{"compound": "Cu2InGaTe4", "space_group": "I-4", "method": "DFT (PBE)", "mean atomic volume [Å^3/atom]": 30}